DFT results

Within transition-state theory on r²SCAN+rVV10, (cyclopentadienyl)tris(dimethylamido)hafnium adsorbed on a full inhibitor layer of benzenethiol (bound by PhSH → C6H5S* + ½ H2; 1.9 per nm²) on pristine Ru(0001) (1.57 nm² supercell, gas pressure 10 Pa) (remark: not checked against measurements; with estimated vibrations) is found to have a log10 θeq of the intact molecule at 250 °C, neglecting reactions of -7.3.

MoF6 adsorbed on a full inhibitor layer of butanal (bound by butanal → C4H7O* + ½ H2; 4.0 per nm²), less one molecule per cell, on bare W(110) (1.48 nm² cell, gas at 10 Pa) was studied in transition-state theory on rev-vdW-DF2//r²SCAN+rVV10 (remark: not checked against measurements; with estimated vibrations), where its log10 θeq of the intact molecule at 400 °C, neglecting reactions equals 0.0.

Mo(CO)6 adsorbed on a full inhibitor layer of aniline (bound by aniline → C6H6N* + ½ H2; 4.5 per nm²), less one molecule per cell, on bare TiN(100) slab (1.78 nm² supercell) was studied in rev-vdW-DF2//r²SCAN+rVV10 (remark: not checked against measurements; its electronic state is in doubt), where its energy change on adsorption of the intact molecule (negative if bound) equals -0.48 eV.

Within transition-state theory on HSE06-D3(BJ)//r²SCAN+rVV10, H2 adsorbed on hydroxylated monoclinic ZrO2(-111), with 4.5 bridging OH per nm², carrying the product of Ru(C6H6)(chd) → Ru(C6H6)* + chd (1.33 nm² supercell, gas pressure 10 Pa) (remark: not checked against measurements) is found to have a log10 θeq of the intact molecule at 250 °C, neglecting reactions of -8.0.

Tricarbonyl(1,3-cyclohexadiene)ruthenium adsorbed on a full inhibitor layer of pyridine (bound by pyridine → C5H4N* + ½ H2; 4.7 per nm²) on pristine Cu(111) (1.48 nm² supercell) was studied in r²SCAN+rVV10, where its d(C_mol···H_inh), shortest equals 2.67 Å, its height of the precursor's Ru relative to the undisturbed layer's topmost non-H atom equals 3.7 Å and its adsorbate net charge from Bader analysis equals -0.02 e.

The reaction [C6H6N]* + Ru(EtCp)2 → EtCp* + [C6H6N]Ru(EtCp) (Ru(EtCp)2 = bis(ethylcyclopentadienyl)ruthenium) at a full inhibitor layer of aniline (bound by aniline + OH* → C6H6N* + H2O; 4.9 per nm²) on hydroxylated wurtzite ZnO(0001) (5.6 bridging OH/nm²) (1.44 nm² supercell, gas pressure 10 Pa) was studied in transition-state theory on r²SCAN+rVV10 (remark: not checked against measurements; a surface atom is drawn up, over an unknown barrier; from a constrained structure, not a true saddle; the polar slab has an unscreened field; with estimated vibrations), where its Arrhenius activation energy at 250 °C, relative to the adsorbed state equals 5.84 eV, its lg(A/s⁻¹) for the forward reaction of the adsorbed reactant, T = 250 °C equals 13.6, its log10(k/s⁻¹) from the adsorbed state at 250 °C equals -42.6 and its log10 of the reactive sticking probability at 250 °C equals -54.4.

The reaction O-[C4H12NSi]* + MoO2Cl2 → O-MoOCl2(O[C4H12NSi])* at a full inhibitor layer of bis(dimethylamino)dimethylsilane (bound by SiMe2(NMe2)2 + H* → SiC4H12N* + C2H7N; 2.0 per nm²) on Mo native oxide, modeled as a-MoO₃ with 4.1 OH/nm² (1.46 nm² supercell, gas pressure 10 Pa) was studied in transition-state theory on optB88-vdW//r²SCAN+rVV10 (remark: not checked against measurements; one patch of a glass that a learned potential made; with estimated vibrations), where its log10(k/s⁻¹) from the adsorbed state at 400 °C equals 1.4.

Bis(acetylacetonato)dioxomolybdenum adsorbed on a full inhibitor layer of (dimethylamino)trimethylsilane (bound by SiMe3(NMe2) + H* → SiC3H9* + C2H7N; 2.7 per nm²) on a-Al₂O₃ (7.2 OH/nm²) (1.11 nm² supercell, gas pressure 10 Pa) was studied in transition-state theory on optB88-vdW//r²SCAN+rVV10 (remark: not checked against measurements; one patch of a glass that a learned potential made; the slab has a lower form; with estimated vibrations), where its log10 θeq of the intact molecule at 250 °C, neglecting reactions equals -4.2.

Tris(methylcyclopentadienyl)yttrium adsorbed on a full inhibitor layer of butanethiol (bound by BuSH + OH* → C4H9S* + H2O; 3.3 per nm²), less one molecule per cell, on a-HfO₂ (6.7 OH/nm²) (1.19 nm² supercell) was studied in ωB97M-V//r²SCAN+rVV10 (remark: not checked against measurements; one patch of a glass that a learned potential made), where its energy change on adsorption of the intact molecule (negative if bound) equals -1.63 eV.

The reaction Ge-H* + SiCl4 → Ge-Cl* + SiHCl3 on H-terminated Ge(100)-(2×1), one H per surface dimer atom (1.28 nm² supercell, gas pressure 10 Pa) was studied in transition-state theory on ωB97M-V//r²SCAN+rVV10 (remark: r2SCAN+rVV10 missed its lab check on sticking probabilities), where its log10(r_net / s⁻¹) per site at 150 °C, competing reactions neglected equals -15.3, its log10(r_net / s⁻¹) per site at 250 °C, competing reactions neglected equals -12.3, its log10(r_net / s⁻¹) per site at 350 °C, competing reactions neglected equals -10.2 and its log10(r_net / s⁻¹) per site at 450 °C, competing reactions neglected equals -8.7.

Within optB88-vdW//r²SCAN+rVV10, the reaction Ru(EtCp)(dmpd) → C14H19Ru* + H* (by C-H scission; Ru(EtCp)(dmpd) = (2,4-dimethylpentadienyl)(ethylcyclopentadienyl)ruthenium) on a-WO₃ surface (4.1 OH nm⁻²) representing the native oxide of tungsten (1.46 nm² supercell) (remark: not checked against measurements; its electronic state is in doubt; one patch of a glass that a learned potential made) is found to have a reaction energy from the separated reactants to the adsorbed products, with the surface annealed of -0.09 eV.

Within transition-state theory on optB88-vdW//r²SCAN+rVV10, the reaction Mo(cht)(CO)2* + H2 → Mo(cht)(CO)(H2)* + CO on Cu2O(100) with 5.6 bridging OH per nm² (a model of copper's native oxide), carrying the product of Mo(cht)(CO)3 → Mo(cht)(CO)2* + CO (1.43 nm² supercell, gas pressure 10 Pa) (remark: not checked against measurements; an unconfirmed saddle; the adsorbed and transition states count from slightly different forms of the surface; with estimated vibrations) is found to have a log10(r_net / s⁻¹) per site at 150 °C, competing reactions neglected of -12.2, a log10(r_net / s⁻¹) per site at 250 °C, competing reactions neglected of -8.9, a log10(r_net / s⁻¹) per site at 350 °C, competing reactions neglected of -6.8 and a log10(r_net / s⁻¹) per site at 450 °C, competing reactions neglected of -5.2.

Within ωB97M-V//r²SCAN+rVV10, H2 adsorbed on a full inhibitor layer of butyltrihydroxysilane (bound by Si(nBu)(OH)3 → SiC4H11O3* + H*; 2.8 per nm²) on methylated a-SiO₂ representing SiOCH, with surface densities of 2.8 nm⁻² for Si-CH₃ and 1.4 nm⁻² for OH (1.45 nm² supercell) (remark: r2SCAN+rVV10 missed its lab check on layers' densities and losses; one patch of a glass that a learned potential made; the slab may have a lower form) is found to have an energy change on adsorption of the intact molecule (negative if bound) of -0.11 eV.

Within transition-state theory on optB88-vdW//r²SCAN+rVV10, MoO2Cl2 adsorbed on a full inhibitor layer of CF3C2H4SH (bound by CF3C2H4SH → C3H4SF3* + ½ H2; 5.9 per nm²), less one molecule per cell, on pristine Mo(110) (1.54 nm² supercell, gas pressure 10 Pa) (remark: not checked against measurements; it binds more strongly between the inhibitors; the reference layer relaxed to a lower form; with estimated vibrations) is found to have a log10 θeq of the intact molecule at 400 °C, neglecting reactions of -9.5.

Within transition-state theory on rev-vdW-DF2//r²SCAN+rVV10, the reaction HfCl4 → HfCl3* + Cl* at a full inhibitor layer of butanethiol (bound by BuSH → C4H9S* + ½ H2; 6.5 per nm²) on bare NiAl(110) slab (0.92 nm² supercell, gas pressure 10 Pa) (remark: not checked against measurements; an inhibitor lifts off the surface, over an unknown barrier; from a constrained structure, not a true saddle; includes a rearrangement of the surface; its electronic state is in doubt; the final products' energy is unknown; the inhibitors move aside, over an unknown barrier; with estimated vibrations) is found to have a log10(r_net / s⁻¹) per site at 150 °C, competing reactions neglected of -34.7, a log10(r_net / s⁻¹) per site at 250 °C, competing reactions neglected of -28.1 and a log10(r_net / s⁻¹) per site at 350 °C, competing reactions neglected of -23.6.

Within r²SCAN+rVV10, pentakis(dimethylamido)tantalum adsorbed on a full inhibitor layer of bis(dimethylamino)dimethylsilane (bound by SiMe2(NMe2)2 → SiC4H12N* + C2H6N*; 1.3 per nm²) on bare cubic TaN(100), distorted (1.54 nm² cell) (remark: not checked against measurements; its electronic state is in doubt; the ideal slab's distortion is peculiar to this cell) is found to have an energy change on adsorption of the intact molecule (negative if bound) of -0.89 eV.

The reaction MoOCl4 → MoCl4* + O* on Si(100)(2×1) saturated with one NH₂/H pair per dimer (all NH₂ on one side of the row) (1.18 nm² supercell) was studied in optB88-vdW//r²SCAN+rVV10 (remark: not checked against measurements), where its reaction energy from the separated reactants to the adsorbed products, with the surface annealed equals -2.72 eV.

Within r²SCAN+rVV10, the reaction [C5H7O2]* + Ru(tmm)(CO)3 → [C5H7O2]Ru(tmm)(CO)2* + CO (Ru(tmm)(CO)3 = tricarbonyl(trimethylenemethane)ruthenium) at a full inhibitor layer of acetylacetone (enol) (bound by Hacac + OH* → C5H7O2* + H2O; 2.5 per nm²), less one molecule per cell, on disordered RuO2 layer on Ru(0001), with 3.8 OH per nm² (a model of ruthenium's native oxide) (1.57 nm² cell) (remark: not checked against measurements; a structure isn't fully relaxed; from a constrained structure, not a true saddle; one patch of a glass that a learned potential made; the true top may be higher) is found to have a transition-state energy relative to the separated reactants of 2.07 eV.

The reaction Ru(tmm)(CO)3 → C7H5O3Ru* + H* (by C-H scission, on the surface's metal atoms; Ru(tmm)(CO)3 = tricarbonyl(trimethylenemethane)ruthenium) on bare tetragonal W2N(001), of the β-Mo2N type (1.46 nm² cell, gas at 10 Pa) was studied in transition-state theory on rev-vdW-DF2//r²SCAN+rVV10 (remark: this method missed its lab check on sticking probabilities; assumes that the H is carried off; its electronic state is in doubt; the adsorbed molecule has a nearly broken bond; the slab has a lower form), where its log10(r_net / s⁻¹) per site at 150 °C, competing reactions neglected equals 4.2, its log10(r_net / s⁻¹) per site at 250 °C, competing reactions neglected equals 4.2, its log10(r_net / s⁻¹) per site at 350 °C, competing reactions neglected equals 4.1 and its log10(r_net / s⁻¹) per site at 450 °C, competing reactions neglected equals 4.1.

Within r²SCAN+rVV10, the reaction N-H* + Hf(NMe2)4 → N-Hf(NMe2)3* + HNMe2 (Hf(NMe2)4 = tetrakis(dimethylamido)hafnium) at a full inhibitor layer of 1,2-ethanedithiol (bound by ethanedithiol + NH2* → C2H5S2* + NH3; 3.4 per nm²) on amorphous Si3N4 with 4.3 NH2 and 4.3 NH per nm² (1.16 nm² cell) (remark: an unconfirmed saddle; one patch of a glass that a learned potential made; the reference layer relaxed to a lower form; the slab has a lower form) is found to have a Bader charge of the reacting H atom at the transition state of 0.46 e and a Bader charge of the reacting Hf atom at the transition state of 2.42 e.

The reaction Ru(dmpd)* + H2 → RuH* + Hdmpd on amorphous Ta2O5 with 4.7 OH per nm², carrying the product of O-H* + Ru(dmpd)2 → O-Ru(dmpd)* + Hdmpd (1.27 nm² cell, gas at 10 Pa) was studied in transition-state theory on rev-vdW-DF2//r²SCAN+rVV10 (remark: not checked against measurements; one patch of a glass that a learned potential made; the precursor's own reaction is doubtful; the reference surface relaxed to a lower form; the saddle covers only part of the step; the slab has a lower form), where its Arrhenius activation energy at 250 °C, relative to the adsorbed state equals 0.22 eV, its log10(k/s⁻¹) from the adsorbed state at 250 °C equals 10.4, its log10 of the reverse rate constant in s⁻¹ at 250 °C equals 13.0 and its log10 of forward reaction events per site per second at 250 °C, disregarding the reverse reaction equals 2.4.

Within r²SCAN+rVV10, the reaction Mo(PhEt)* + H2 → MoH(PhEt·H)* on AlN(0001), with NH2 on three in four of the top Al atoms and NH3 on the rest, carrying the product of Mo(PhEt)2 → Mo(PhEt)* + PhEt (1.00 nm² supercell) (remark: not checked against measurements; a higher saddle may lie on the way; a lower path may exist; its electronic state is in doubt; the polar slab has an unscreened field; the precursor's own reaction is doubtful; the reference surface relaxed to a lower form) is found to have a transition-state energy relative to the separated reactants of 0.70 eV.